DFT results

Formula & Symmetry & System & Method & Result \\
\hline
ordered Zr$_{0.25}$Ti$_{0.75}$N & Cmmm & - & r²SCAN & rms atomic displacement of zirconium per Cartesian direction at 298 K 0.051 Å; rms atomic displacement of titanium per Cartesian direction at 298 K 0.063 Å; rms atomic displacement of nitrogen per Cartesian direction at 298 K 0.060 Å \\
W3MoSe8 & P-6m2 & at 600 K & r2SCAN+rVV10 & third- to second-order force ratio F$_{3}$/F$_{2}$ in percent at classical thermal displacements 17; four-phonon scattering as a percentage of all scattering of heat-carrying phonons 4; Wigner coherence term as a percentage of total κ$_{L}$ 0.00 \\